Calculated properties

At the r²SCAN (our DFT code, unrelaxed) level, a-Ti0.33Si0.67/Si (contact sample 4, dopant: B_Si, plane 4, site 4, NN: 4 Si) shows a segregation energy relative to the bulk of 0 eV and a ΦBn shift of 0.960 eV. At the r²SCAN (our DFT code, on VASP's structure) level, a-Co0.50Si0.50/Si (contact sample 1, dopant: P_Si, plane 4, site 2, NN: 4 Si) shows a segregation energy relative to the bulk of -0.63 eV and a ΦBn shift of -0.550 eV. At the HSE06 + SOC level, P for Ge in plane 2 (site 4, with 2 Ge and 2 Si as neighbours) at a contact of amorphous Ti0.33(Si,Ge)0.67 on Si0.5Ge0.5, sample 3 shows a segregation energy relative to the bulk of -0.56 eV and a ΦBn shift of -0.588 eV. At the r²SCAN (VASP, relaxed, cells: 2) level, a-Ti0.50Si0.50/Si (contact sample 1, dopant: Ga_Si, plane 5, site 2, NN: 4 Si) shows a segregation energy relative to the bulk of -0.68 eV, a ΦBn shift of 0.809 eV and a dopant-induced volume change ΔV of 0.958 Å³. At the r²SCAN (VASP, relaxed) level, Se-doped a-Ti0.50Si0.50/Si contact sample 14 (dopant on Si site 2, layer 2, coordination: 2 Ti + 3 Si) shows a segregation energy relative to the bulk of -2.02 eV, a ΦBn shift of 0.234 eV and a dopant-induced volume change ΔV of 14.4 Å³. At the r²SCAN (our DFT code, on VASP's structure, k points: 3, spin orbit: False) level, Sb for Si in the film (site 22, with 7 Ti, 1 Ge and 1 Si as neighbours) at a contact of amorphous Ti0.50(Si,Ge)0.50 on Si0.5Ge0.5, wide sample 4 shows a segregation energy relative to the bulk of -0.79 eV and a ΦBn shift of -0.01 eV. At the HSE06 + SOC level, S-doped a-Ti0.50Si0.50/Si contact sample 11 (dopant on Si site 3, layer 2, coordination: 3 Ti + 3 Si) shows a segregation energy relative to the bulk of -2.38 eV and a ΦBn shift of -0.021 eV. According to HSE06 + SOC, P at film void site 2 (neighbors Ni ×1, Si ×6) in a-Ni0.50Si0.50/Si contact stack sample #3 has a segregation energy relative to the bulk of -0.35 eV and a ΦBn shift of -0.286 eV. According to r²SCAN (our DFT code, on VASP's structure), the C-doped a-Ti0.50(Si,Ge)0.50/Si0.5Ge0.5 contact (wide-cell sample 9, dopant on Ge site 5 in plane 2, with 3 Ge and 1 Si neighbors) has a segregation energy relative to the bulk of 0.36 eV and a ΦBn shift of 0.024 eV. At the HSE06 + SOC level, Sn for Si in plane 2 (site 1, with 4 Si as neighbours) at a contact of amorphous Mo0.33Si0.67 on Si, sample 2 shows a segregation energy relative to the bulk of 0.02 eV and a ΦBn shift of -0.047 eV. According to r²SCAN (our DFT code, unrelaxed, k points: 2), As for Si in the film (site 8, with 6 Ti and 2 Si as neighbours) at a contact of amorphous Ti0.62Si0.38 on Si, sample 1 has a segregation energy relative to the bulk of -0.63 eV and a ΦBn shift of -0.05 eV. At the r²SCAN (VASP, unrelaxed) level, Al for Ge in the film (site 17, with 5 Ti, 1 Ge and 3 Si as neighbours) at a contact of amorphous Ti0.50(Si,Ge)0.50 on Si0.5Ge0.5, wide sample 3 shows a segregation energy relative to the bulk of -0.37 eV and a ΦBn shift of 0.007 eV. At the HSE06 + SOC level, Ga substituting for Ge in atomic layer 1 (site 7, coordinated by 3 Ti, 2 Ge and 1 Si) in wide sample 3 of the interface between Si0.5Ge0.5 and amorphous Ti0.50(Si,Ge)0.50 shows a segregation energy relative to the bulk of -0.84 eV and a ΦBn shift of 0.056 eV. At the HSE06 + SOC level, S for Ge in the film (site 24, with 7 Ti as neighbours) at a contact of amorphous Ti0.50(Si,Ge)0.50 on Si0.5Ge0.5, wide sample 6 shows a segregation energy relative to the bulk of -3.21 eV and a ΦBn shift of -0.024 eV. According to HSE06 + SOC, Sb for Si in plane 2 (site 1, with 4 Si as neighbours) at a contact of amorphous Ti0.50Si0.50 on Si, sample 15 has a segregation energy relative to the bulk of -0.42 eV and a ΦBn shift of -0.343 eV. At the HSE06 + SOC level, B replacing Ge in atomic layer 1 at an amorphous Ti0.50(Si,Ge)0.50 contact to Si0.5Ge0.5 (wide sample 9, site 5, coordinated by 4 Ti and 2 Ge) shows a segregation energy relative to the bulk of 0.23 eV and a ΦBn shift of 0.083 eV.